At the DFT (PBEsol) level, a neutral La-on-Al antisite in La2Rh3Al in R-3m (24-atom cell, from the pure elements) shows an E_f of 2.42 eV.
At the hybrid DFT (HSE06) level, the neutral point defect Oᵢ in Ag1 Ga4 Ir3 Sr2 in P4̄m2 (30-site supercell, all Δμ = 0 relative to the elemental phases) (remark: doubtful: it includes the strain energy of another functional's geometry) shows an E_f of -1.80 eV.
At the r2SCAN+D3(BJ)-ATM level, the neutral point defect V_{O} (3-fold site) in Ca1 In2 O6 Ti1 in R3 (40-site supercell, all Δμ = 0 relative to the elemental phases) (remark: doubtful: it includes the strain energy of another functional's geometry) shows an E_f of 4.88 eV.
According to DFT (PBEsol), the neutral point defect Sb_{Cu} (site 1 of 3) in Ba2 Cu4 Ge1 Sb3 in P4̄m2 (30-site supercell, all Δμ = 0 relative to the elemental phases) has an E_f of 1.38 eV.
According to hybrid DFT (HSE06), the neutral point defect Ga_{Ge} in Ga1 Ge2 Sb1 in I4̄2d (32-site supercell, all Δμ = 0 relative to the elemental phases) (remark: doubtful: it includes the strain energy of another functional's geometry) has an E_f of 0.19 eV.
According to DFT (PBEsol), the neutral point defect Rh_{Pt} in Pt1 Rh1 Sc1 Zn1 in F4̄3m (32-site supercell, all Δμ = 0 relative to the elemental phases) has an E_f of 0.12 eV.
According to MACE-MPA-0 (machine-learned potential), a neutral O interstitial in Li14P2N6O3 in P-3 (25-atom cell, from the pure elements) has an E_f of -0.36 eV.
At the hybrid DFT (HSE06) level, a neutral Mo-on-Ni antisite in MoNiAu2 in P4mm (32-atom cell, from the pure elements) (remark: doubtful: it includes the strain energy of another functional's geometry) shows an E_f of 0.01 eV.
At the DFT (r2SCAN) level, the neutral point defect Rh_{In} in In1 P1 Rh2 in Pmmn (32-site supercell, all Δμ = 0 relative to the elemental phases) shows an E_f of 2.36 eV.
According to DFT (PBEsol), the neutral point defect V_{Cd} (next to 3 S and 1 Se) in ordered CdS₀.₄Se₀.₄Te₀.₂ in P1 (30-site supercell, all Δμ = 0 relative to the elemental phases) (remark: doubtful) has an E_f of 3.37 eV.
According to DFT (r2SCAN), a neutral Hf vacancy (site 2 of 4) in Hf4Zr3C7 in R3m (42-atom cell, from the pure elements) has an E_f of 9.90 eV.
According to rVV10, a neutral H interstitial in RbO8 in P4/mmm (36-atom cell, O-rich) (remark: doubtful: a missing or small moment may come from starting with too little spin, or none) has an E_f of 2.57 eV.
According to PET-OMAD-S (machine-learned potential), the neutral point defect V_{Ca} (next to 3 Au, 1 Ca and 12 Pd) in Au1 Ca3 Pd8 in Cm (36-site supercell, all Δμ = 0 relative to the elemental phases) has an E_f of 4.12 eV.
At the DFT (r2SCAN) level, a neutral Mg-on-Na antisite in KNaMg2Bi2 in P4mm (24-atom cell, from the pure elements) shows an E_f of 1.56 eV.
According to DFT (PBEsol), the neutral point defect V_{Sn} in C1 Sc1 Sn1 Zr1 in P3̄m1 (32-site supercell, all Δμ = 0 relative to the elemental phases) has an E_f of 2.34 eV.
According to PET-OMat-S (machine-learned potential), a neutral Se-on-Mo antisite (site 2 of 2) in NbWMo2Se8 in Cm (24-atom cell, from the pure elements) (remark: doubtful: it includes the strain energy of another functional's geometry) has an E_f of 4.57 eV.